Calculated properties

Task: estimate the rev-vdW-DF2 result for the reaction SiCl* + H* → HCl* + Si* on Si-terminated TiSi(210) (axes b < c < a) (remark: not checked against measurements).
Answer: reaction energy for separately adsorbed reactants and products 0.99 eV

Task: estimate the optB88-vdW//rev-vdW-DF2 result for the reaction OSiO* → SiO* + O* on Ru(0001) (remark: not checked against measurements).
Answer: reaction energy for separately adsorbed reactants and products -0.15 eV

Task: estimate the r²SCAN+rVV10//rev-vdW-DF2 result for the step in which adsorbed Al(CH3)3F and adsorbed RhF5 react to give adsorbed Al(CH3)2F and adsorbed Rh(CH3)F5 on Al/Rh-terminated RhAl(110) (remark: this method puts whole depositions too far uphill).
Answer: reaction energy for separately adsorbed reactants and products 0.46 eV

Task: estimate the r²SCAN+rVV10 result for the reaction O-[C6H15Si]* + Ru(EtCp)2 → O-Ru(EtCp)* + [C6H15Si]EtCp (Ru(EtCp)2 = bis(ethylcyclopentadienyl)ruthenium) at a full inhibitor layer of butyl(dimethylamino)dimethylsilane (bound by SiMe2(nBu)(NMe2) + H* → SiC6H15* + C2H7N; 0.7 per nm²) on methyl-functionalized amorphous SiO2 (model of SiOCH) with 2.8 Si-CH3/nm² and 1.4 OH/nm² (in-plane cell area 1.45 nm²) (remark: not checked against measurements; one patch of a glass that a learned potential made; the slab may have a lower form).
Answer: reaction energy from the separated reactants to the adsorbed products 2.52 eV and net reaction energy with reactants and products at infinite separation 3.70 eV

Task: estimate the r²SCAN+rVV10 result for the reaction SiMe3(NEt2) → C7H18NSi* + H* (by C-H scission; SiMe3(NEt2) = (diethylamino)trimethylsilane) on clean (111) facet of Cu (in-plane cell area 0.88 nm²) (remark: not checked against measurements).
Answer: reaction energy from the separated reactants to the adsorbed products -0.32 eV

Q: What does optB88-vdW//rev-vdW-DF2 give for the reaction Co(iPr-amd)2* → Co(CH3CH(CH3)NC(CH2)NCH(CH3)CH3)(iPr-amd)* + H* on Si-terminated CoSi2(111) (iPr-amd: N,N'-diisopropylacetamidinate) (remark: this method puts whole depositions too far uphill)?
A: The reaction energy for separately adsorbed reactants and products is -0.62 eV.

Q: What does r²SCAN+rVV10//rev-vdW-DF2 give for *CH3CH2CH3 → *CH3CH2CH2 + *H on the Hf/N-terminated HfN(100) facet (remark: not checked against measurements; the program warned about an electronic state)?
A: The reaction energy for separately adsorbed reactants and products is -0.42 eV.

Q: What does optB88-vdW//rev-vdW-DF2 give for the reaction Mo(N(CH3)2)(NH)* → Mo(HN(CH3)2)N* on Mo/N-terminated β-Mo2N(001) (remark: this method puts whole depositions too far uphill; the program warned about an electronic state)?
A: The reaction energy for separately adsorbed reactants and products is 0.71 eV.